DFT results

formula  symmetry  system  method  result
BaNi2Cd  R-3m  -  DFT-HSE06  density of states within about 0.2 eV of the Fermi level 0.419 states/eV per atom; mean Fermi velocity 6.190 10⁵ m/s
Ta3Ti3CN2  P3m1  -  DFT-HSE06  density of states within about 0.2 eV of the Fermi level 0.244 states/eV per atom
Zr2InAl  P4/mmm  (100) biaxial strain, ε = +0.5%  HISS  density of states within about 0.2 eV of the Fermi level 0.470 states/eV per atom; mean Fermi velocity 5.587 10⁵ m/s; energy relative to the unstrained cell 0.821 meV/atom; mean in-plane stress, positive in tension 1.238 GPa
Mg2AsH  R-3m  -  DFT-r2SCAN  density of states within about 0.2 eV of the Fermi level 0.052 states/eV per atom